Calculated properties

## Ca-Rh-Pt-Ga compound CaRhPtGa2 (space group I-4m2)
r2SCAN results
interband ε2 at 0.5 eV: 55
interband ε2 at 0.75 eV: 29
interband ε2 at 1 eV: 19
interband ε2 at 1.25 eV: 23
interband ε2 at 1.5 eV: 23
interband ε2 at 2 eV: 19

## MnFe2Co (space group I4/mmm)
r2SCAN results
interband ε2 at 3 eV: 24
interband ε2 at 5 eV: 7.5

## Yb2Cd(BO3)2 (space group C2/m)
r2SCAN results
interband ε2 at 0.5 eV: 8.1
interband ε2 at 0.75 eV: 2.4
interband ε2 at 1 eV: 1.4
interband ε2 at 1.25 eV: 2.1
interband ε2 at 1.5 eV: 2.8
interband ε2 at 2 eV: 1.1

## HfZr3Zn2 (space group P4/mmm)
r2SCAN results
interband ε2 at 3 eV: 15
interband ε2 at 5 eV: 8.7

## magnesium palladium antimonide Mg4Pd5Sb4 (space group R3m)
r2SCAN results
interband ε2 at 3 eV: 13
interband ε2 at 5 eV: 7.1

## La4SnAsS2 (space group P2/m)
r²SCAN+rVV10 results
interband ε2 at 0.5 eV: 6.8
interband ε2 at 0.75 eV: 6.2
interband ε2 at 1 eV: 8.7
interband ε2 at 1.25 eV: 9.3
interband ε2 at 1.5 eV: 8.9
interband ε2 at 2 eV: 7.5

## calcium lanthanum telluride CaLa4Te5 (space group I4/m)
r²SCAN+rVV10 results
interband ε2 at 0.5 eV: 22
interband ε2 at 0.75 eV: 6.1
interband ε2 at 1 eV: 3.1
interband ε2 at 1.25 eV: 2.5
interband ε2 at 1.5 eV: 2.4
interband ε2 at 2 eV: 3.2

## Zr2AgZn2 (space group P4/mbm)
r2SCAN results
interband ε2 at 3 eV: 12
interband ε2 at 5 eV: 6.4